hexagonal zinc indium sulfide (P63mc) by r2SCAN+rVV10 (remark: doubtful: it includes the strain energy of another functional's geometry) => ΔEf -0.81 eV per atom